Within DFT (r2SCAN), La2Ru5B4 in Fmmm is found to have a bulk modulus of 179 GPa. Cs2VF6 in Cmcm was studied in r²SCAN+U, where its formation energy equals -3.2 eV per atom.